LaPtAuGa2 in Cmme by GGA-PBEsol → DOS within ~0.4 eV of E$_{F}$ 0.593 states/eV per atom
Zr$_{8}$N$_{2}$O in C2/m, No. 12, neutral missing Zr atom (3-fold site), 33 atoms/cell by r2SCAN+SOC → DOS within ~0.4 eV of E$_{F}$ 0.653 states/eV per atom
Sn$_{2}$PtLa$_{2}$(010) in C2/m, No. 12, 4.6 Å thin film by r²SCAN → DOS within ~0.2 eV of E$_{F}$ 0.654 states/eV per atom
Cu$_{5}$Ni$_{2}$Co$_{3}$ in P3m1, No. 156 by PET-OMat-S (machine-learned potential) → formation energy from the elements 0.04 eV per atom
La3IrAu in Cmcm by SevenNet-0 (machine-learned potential) (remark: without LO-TO splitting) → top zone-centre optical mode 137 cm-1
La2Pd5Ge2 in P4/mmm, neutral Ge-on-Pd antisite (14-fold site), 36-atom cell by r²SCAN → DOS within ~0.4 eV of E$_{F}$ 0.398 states/eV per atom
Sr2ZnO2I2, sheet by HSE → IP 6.21 eV
HfTe in P-6m2, (11-20) surface, 11.1 Å film by TM → work function Φ 3.57 eV
SrGe$_{2}$ (strontium digermanide) in R$\bar{3}$m, No. 166, neutral missing Ge atom (site 2 of 2), 24 atoms/cell by HSE → calculated widest band gap in the vicinity of the Fermi level 0.219 eV, calculated E$_{gap}$ (HOMO-LUMO) 0.219 eV
Ni5GeSi in P4/mmm, Bi substituting for Ge, 1 in 4 by optB88-vdW (remark: doubtful: it includes the strain energy of another functional's geometry) → substitution energy 2.07 eV
InIr$_{2}$Ca$_{2}$(100) in P4/mbm, No. 127, 6.9 Å thin film by GGA-PBEsol → surface energy 1.22 J/m^2
MoNi8 in I4/mmm, neutral Ni vacancy (next to 2 Mo and 10 Ni), 27-atom cell by r²SCAN → DOS within ~0.4 eV of E$_{F}$ 1.178 states/eV per atom
In2GaAlN4 in I-4, Cd substituting for In (site 1 of 2), 12.5% Cd by SCAN → total spin magnetic moment of the cell 1 μB, maximum local spin moment 0.166 μB
Mg6TiO8 in Fm-3m, neutral Ti interstitial, 30-atom cell by r²SCAN (remark: doubtful) → total spin magnetic moment of the cell 2 μB
AlCu$_{2}$Ti in Fm$\bar{3}$m, No. 225, Ca replacing Ti, 1 in every 8 substituted by HSE → substitution energy 0.63 eV
Cu4MnTe4 in I-42m by BEEF-vdW (remark: doubtful: it includes the strain energy of another functional's geometry) → formation energy from the elements -0.06 eV per atom